Computed values

hydroxylated monoclinic ZrO2(-111), with 4.5 bridging OH per nm², carrying the product of O-H* + Ru(tmm)(CO)3 → O-Ru(CO)3(tmm·H)*, reaction Ru(CO)3(tmm·H)* + H2 → RuH(CO)3* + tmm·H2, 1.33 nm² surface unit cell, gas-phase pressure of 10 Pa by transition-state theory on optB88-vdW//r²SCAN+rVV10 (remark: not checked against measurements; with estimated vibrations) => log10 of the net turnover frequency in s⁻¹ at 150 °C, neglecting competing reactions -10.9, log10 of the net turnover frequency in s⁻¹ at 250 °C, neglecting competing reactions -8.4, log10 of the net turnover frequency in s⁻¹ at 350 °C, neglecting competing reactions -6.6, log10 of the net turnover frequency in s⁻¹ at 450 °C, neglecting competing reactions -5.4
H loss from cyclo[C(CHCH3)CHCH(O)CHCH]* to the surface, giving cyclo[C(CCH3)CHCH(O)CHCH]* + H*, on Ru(10-11) by optB88-vdW//rev-vdW-DF2 (remark: not checked against measurements) => reaction energy relative to isolated adsorbed species, without coadsorbate interactions -0.13 eV
reaction IrCp(CO)2* + O* → Ir(cyclo[CCHCHCHCH])(CO)2* + OH* on Ir(211) by optB88-vdW//rev-vdW-DF2 (remark: the same calculation in rev-vdW-DF2 missed its lab check; a pose with a barely broken bond is lower) => energy barrier measured from the isolated adsorbed reactants 2.23 eV
an isolated pair of neutral V and Ru atoms, lowest electronic state found, relative to the separate atoms by scalar-relativistic CCSD(T) (remark: not checked against measurements) => two-body interaction energy at 1.3 Å separation 14.83 eV